Calculated properties

## La$_2$Be$_2$O$_5$ [#15]
r2SCAN results
ρ: 6.07 g/cm³
decomposition energy (negative if stable): 10 meV atom⁻¹
atomization energy per atom: 6.66 eV/atom
observed: density = 6.061 g/cm³ (monoclinic, single crystal, X-ray density, X-ray diffraction)